DFT results

Calculations on the Rh-O pair (Rh on Cu's site and interstitial O) in Cu (space group Fm-3m) (108-site supercell, 4.06 Å apart, sharing 1 host neighbour, O beside 6 Cu) with r2SCAN yield a change in total relaxation volume on association of the two defects of 0.0 Å³, a max. displacement of a matrix atom of 0.21 angstrom, a QTAIM atomic charge q(Rh) of -0.43 e, a minimum Rh-Cu distance of 2.51 angstrom, a displacement of Rh from the ideal lattice site of 0.05 angstrom and a QTAIM atomic charge q(O) of -1.14 e.